* NiRh4 in I4/m, tetragonal, at 10 GPa: r2SCAN lowest optical phonon at the zone centre (negative if imaginary) 166.8 cm⁻¹
* Ac2O3 in P-3m1, trigonal, at 8 GPa: r2SCAN lowest optical phonon at the zone centre (negative if imaginary) 88.38 cm⁻¹
* BiLiZr in P4/nmm, tetragonal: MACE-MPA-0 (machine-learned potential) lowest optical phonon at the zone centre (negative if imaginary) 56.15 cm⁻¹
* Al4As3Sb in P-4m2: GFN1-xTB (tight binding) lowest optical phonon at the zone centre (negative if imaginary) -35.11 cm⁻¹
* GaAl3N2P2 in P3m1, +1.5% biaxial strain in the (0001) plane: MACE-MPA-0 (machine-learned potential) lowest optical phonon at the zone centre (negative if imaginary) 85.74 cm⁻¹
* WCoCu in Imm2, on the lattice of WCoPt: r2SCAN lowest optical phonon at the zone centre (negative if imaginary) 109.0 cm⁻¹
* SrRu2As2 in I4/mmm: PBEsol lowest optical phonon at the zone centre (negative if imaginary) 102.8 cm⁻¹
* Y3Rh2Ag in P4/mmm: PBEsol lowest optical phonon at the zone centre (negative if imaginary) 60.06 cm⁻¹
* ordered Cd0.25Hg0.5Zn0.25S in I-42m, tetragonal: PBEsol lowest optical phonon at the zone centre (negative if imaginary) 33.68 cm⁻¹
* ordered Mg0.4Cd0.4Zn0.2Te in R3m, rhombohedral: PET-OMAD-S (machine-learned potential) lowest optical phonon at the zone centre (negative if imaginary) 19.03 cm⁻¹, mean lattice thermal conductivity at 300 K 4.288 W/(m K), lattice thermal conductivity across the c axis at 300 K 4.556 W/(m K), lattice thermal conductivity along the c axis at 300 K 3.752 W/(m K), mean lattice thermal conductivity at 300 K with a single isotope of each element 4.375 W/(m K)
* Cr3MnIn2 in P4mm: MACE-MPA-0 (machine-learned potential) lowest optical phonon at the zone centre (negative if imaginary) 81.63 cm⁻¹
* ordered Mg0.25Cd0.75S0.5Te0.5 in Cm, monoclinic: PET-MAD-S 1.6+D3(BJ) (machine-learned potential) lowest optical phonon at the zone centre (negative if imaginary) 26.74 cm⁻¹
* AgCu5 in P4/mmm: PET-MAD-S 1.6 (machine-learned potential) lowest optical phonon at the zone centre (negative if imaginary) 78.90 cm⁻¹
* MgCd2Zn5Se8 in P3m1: PET-OMat-S+D3(BJ) (machine-learned potential) lowest optical phonon at the zone centre (negative if imaginary) 19.22 cm⁻¹, mean lattice thermal conductivity at 300 K 4.344 W/(m K), lattice thermal conductivity across the c axis at 300 K 4.917 W/(m K), lattice thermal conductivity along the c axis at 300 K 3.199 W/(m K), mean lattice thermal conductivity at 300 K with a single isotope of each element 4.471 W/(m K)
* AlNi4Sc in Cmmm, orthorhombic: r2SCAN lowest optical phonon at the zone centre (negative if imaginary) 99.20 cm⁻¹
* Mg2TaCu in I4/mmm: PET-OMat-S (machine-learned potential) lowest optical phonon at the zone centre (negative if imaginary) 85.34 cm⁻¹
* CCdN2 in R-3m, rhombohedral: PBEsol lowest optical phonon at the zone centre (negative if imaginary) 189.3 cm⁻¹, mean electronic relative permittivity 4.618, long-wavelength refractive index (mean over directions) 2.149, birefringence (extraordinary less ordinary index) 0.739
* Se2Si in P63mc, hexagonal: LDA lowest optical phonon at the zone centre (negative if imaginary) 24.97 cm⁻¹
* HfPt3S8 in P-3m1, trigonal, -3% biaxial strain in the (0001) plane: HSE06+D3(BJ) lowest optical phonon at the zone centre (negative if imaginary) 27.65 cm⁻¹
* Hf4N in Pm-3m, cubic, -2.25% uniaxial strain along [001]: r2SCAN lowest optical phonon at the zone centre (negative if imaginary) 105.9 cm⁻¹
* CoSn2 in Fm-3m, cubic, +1% biaxial strain in the (001) plane: r2SCAN lowest optical phonon at the zone centre (negative if imaginary) 139.3 cm⁻¹
* Cu3Au-type Ir3Ti, at 20 GPa: LDA lowest optical phonon at the zone centre (negative if imaginary) 152.1 cm⁻¹
* chalcopyrite AgAlTe2, -1.6% uniaxial strain along [110]: PBEsol lowest optical phonon at the zone centre (negative if imaginary) 31.45 cm⁻¹
* AlBCr2 in P63/mmc, hexagonal, +1.6% uniaxial strain along [11-20], other dimensions held: SevenNet-0 (machine-learned potential) lowest optical phonon at the zone centre (negative if imaginary) 71.88 cm⁻¹